Simulation summary

K₃NdY₂Se₆ [C2/m] / r²SCAN+rVV10 (remark: 4f levels left out) / distance to the convex hull 3 meV atom⁻¹ / D_calc 4.33 g/cm^3
Sc2TeSe [R-3m] / DFT-r2SCAN / (ρλ)_max (worst transport axis) 55.3 ×10⁻¹⁶ Ω m²
BiAlV₂O₈ [P3̄m1] / DFT-r2SCAN / modulus of the aluminum nuclear quadrupole coupling e²Qq/h 2.05 MHz / highest-frequency Al NQR line 0.614 MHz / electric field gradient (EFG) Vzz at vanadium nuclei 1.95 ×10²¹ V/m² / electric field gradient asymmetry η at the vanadium nucleus 0.00 / modulus of the vanadium nuclear quadrupole coupling e²Qq/h 2.45 MHz / highest-frequency V NQR line 0.524 MHz
Cs₃NbOS₃ [R3m] / r²SCAN+rVV10 / electric field gradient (EFG) Vzz at sulfur nuclei -1.12 ×10²¹ V/m² / electric field gradient asymmetry η at the sulfur nucleus 0.34 / modulus of the sulfur nuclear quadrupole coupling e²Qq/h 1.88 MHz / highest-frequency S NQR line 0.959 MHz
FeCo₄Ge [C2/m] / DFT-r2SCAN / volume 11.5 Å³ per atom
RbAuBr₂Cl₂ [C2/c] / r²SCAN+rVV10 shifted to the HSE06 gap / long-wavelength refractive index 2.14 / ε∞ 4.57 / refractive index n (λ = 589 nm) 2.45 / birefringence in the long-wavelength limit 0.176 / optical anisotropy Δn (589 nm) 0.467 / threshold energy for direct absorption of 1 per micrometer 2.49 eV
Ca₃AgIn₃Sn₂ [P6̄2m] / DFT-r2SCAN / density of states at the Fermi level with spin-orbit coupling 0.21 per eV per atom
Ho₆Mn₂₃ [Fm3̄m] / DFT-r2SCAN / electronic density of states at the Fermi level N(EF) 0.43 per eV per atom